{"compound": "BaZnOS", "space_group": "Cmcm", "method": "MACE-MPA-0 (machine-learned potential)", "bulk modulus [GPa]": 61}
{"compound": "rhombohedral ordered Sc0.75In0.25N", "space_group": "R-3m, rhombohedral", "system": "neutral In vacancy defect, 32-site supercell, all Δμ = 0 relative to the elemental phases", "method": "r2SCAN", "formation energy E_f [eV]": 5.5}
{"compound": "monoclinic ZnS (zinc(II) sulfide)", "space_group": "Cm, monoclinic", "system": "Cu substituting for Zn (site 5 of 5), 1 of 15 replaced", "method": "MACE-MPA-0 (machine-learned potential)", "substitution energy E_sub [eV]": 1.5}
{"compound": "orthorhombic ordered Cd0.75Zn0.25Te0.5Se0.5", "space_group": "Cmm2, orthorhombic", "method": "PBE", "average distance from Te to its 4 nearest neighbors [angstrom]": 2.792}
{"compound": "orthorhombic Al2Cu", "space_group": "Pmmm, orthorhombic", "system": "(110)-oriented surface, 4.3 Å slab", "method": "MS2", "remark": "doubtful: it includes the strain energy of another functional's geometry", "surface formation energy [J/m2]": 1.1}
{"compound": "L10 PtZn", "space_group": "P4/mmm, tetragonal", "system": "(110)-oriented surface, 8.1 Å slab", "method": "MACE-MPA-0 (machine-learned potential)", "surface formation energy [J/m2]": 1.5}
{"compound": "ordered Mo0.75W0.25PBr", "system": "two-dimensional crystal", "method": "PBE", "⟨dNN⟩ [angstrom]": 2.504, "distance between the outermost atomic planes [angstrom]": 3.454, "lattice parameter a [angstrom]": 6.524, "average distance from Mo to its 6 nearest neighbors [angstrom]": 2.547, "average distance from W to its 6 nearest neighbors [angstrom]": 2.547}
{"compound": "monoclinic ordered Sn0.1Ge0.1Si0.8C", "space_group": "Pm, monoclinic", "method": "revPBE", "remark": "doubtful: it includes the strain energy of another functional's geometry", "enthalpy of formation [eV per atom]": 0.0}
{"compound": "trigonal RuCoNiGe6", "space_group": "P3m1, trigonal", "system": "(11-20)-oriented surface, 6.1 Å slab", "method": "PBE", "density of states within about 0.2 eV of the Fermi energy [states/eV per atom]": 0.587}
{"compound": "monoclinic zirconium oxide", "system": "(001)-oriented surface, 10.4 Å slab", "method": "SCAN", "valence band maximum below the vacuum level [eV]": 7.4}
{"compound": "rock-salt RbH", "space_group": "Fm-3m", "system": "(110) surface, 12.6 Å film", "method": "PBEsol", "electron affinity [eV]": 0.8}
{"compound": "orthorhombic WCrSi4", "space_group": "Cmmm, orthorhombic", "method": "PBE", "density of states within about 0.2 eV of the Fermi energy [states/eV per atom]": 0.102}
{"compound": "monoclinic Zr4PtPd3SiGe3", "space_group": "Pm, monoclinic", "method": "PBE", "density of states within about 0.4 eV of the Fermi energy [states/eV per atom]": 0.324, "formation energy referenced to the Pm phases of Zr4PtPd3Si4 and Zr4PtPd3Ge4 [meV atom⁻¹]": -0.287}
{"compound": "orthorhombic MgBe4SSe4", "space_group": "Imm2, orthorhombic", "system": "Sb substituting for S, 1 of 5 replaced", "method": "PBEsol", "total spin magnetic moment of the cell [μB]": 1, "maximum site-projected spin moment [μB]": 0.153}
{"compound": "cubic Cs4SnTe4", "space_group": "P-43m, cubic", "method": "PBEsol", "V/N [A^3/atom]": 49}
{"compound": "tetragonal ordered SrHf0.5Ti0.5O3", "space_group": "I4/m, tetragonal", "method": "PBEsol", "remark": "without LO-TO splitting", "highest-frequency Γ mode without LO–TO splitting [cm-1]": 822}
{"compound": "trigonal ordered MoS0.75Te1.25", "space_group": "P3m1, trigonal", "system": "neutral O in an interstitial position, 36-site supercell, all Δμ = 0 relative to the elemental phases", "method": "rev-vdW-DF2", "formation energy E_f [eV]": -1.2}
{"compound": "SnPbSi4C5Ge", "space_group": "Pm", "method": "AM05", "remark": "doubtful: it includes the strain energy of another functional's geometry", "enthalpy of formation [eV per atom]": 0.4}
{"compound": "cubic Ba2AlTaO6 (barium aluminum tantalate)", "space_group": "Fm-3m, cubic", "method": "PBEsol", "lattice parameter a [angstrom]": 7.966, "density ρ [g/cc]": 7.603, "⟨dNN⟩ [angstrom]": 2.146, "average distance from Ba to its 12 nearest neighbors [angstrom]": 2.816}
{"compound": "cubic ordered Al0.75In0.25N", "space_group": "P-43m, cubic", "system": "neutral native N interstitial, simulation box of 32 atoms", "method": "PBE", "total spin magnetic moment of the cell [μB]": 1, "maximum site-projected spin moment [μB]": 0.279}
{"compound": "rhombohedral ScBi2FeO6", "space_group": "R3, rhombohedral", "system": "neutral Bi vacancy defect (site 2 of 2), simulation box of 30 atoms", "method": "PBE+U", "remark": "not the ground state", "calculated HOMO-LUMO energy gap ΔEHL [eV]": 0.000}
{"compound": "15R-SiC", "space_group": "R3m", "system": "B substituting for C (site 2 of 5), 1 in 20", "method": "PBEsol", "remark": "doubtful: it includes the strain energy of another functional's geometry", "substitution energy E_sub [eV]": 2.0}
{"compound": "rhombohedral Al2AsBi", "space_group": "R3m, rhombohedral", "system": "(11-20)-oriented surface, 4.2 Å slab", "method": "PBEsol", "surface formation energy [J/m2]": 0.5}
{"compound": "GaAlN2", "space_group": "P3m1", "method": "PBE", "calculated largest gap near EF [eV]": 2.976, "calculated HOMO-LUMO energy gap ΔEHL [eV]": 2.976}